## nine-layer rhombohedral BaRuO₃, under uniaxial strain of +0.8% in the [0001] direction
HSE12s+SOC results
energy relative to the unstrained cell: 0.593 meV/atom
uniaxial stress, positive in tension: 1.775 GPa